Computed values

formula & space group & system & theory & remark & formation energy [eV] \\
\hline
CrMnSb$_{2}$O$_{8}$ & No. 65 & neutral antisite Cr on the Sb sublattice (Cr$_{\mathrm{Sb}}$), 24-atom cell, from the pure elements & DFT (PBEsol) & not the ground state & -1.6 \\